α-sodium disulfide, substitutional bromine on the sulfur site (BrS) (site 2 of 2), 16.7% Br by revPBE+D3(BJ) (remark: doubtful) => net spin moment of the cell 0.200 μB, largest spin moment on one atom 0.126 μB
SnLiNO (space group Pca2₁, no. 29) by MACE-MPA-0 (machine-learned potential) => formation energy -0.98 eV/atom
TiZrSr₂O₆(100) surface (space group I4/m, no. 87), 5.7 Å film by PBE => ionization energy 5.39 eV
Ti₂SiGe (space group P2/m, no. 10) by r2SCAN => density of states within about 0.4 eV of the Fermi level 0.556 states/eV per atom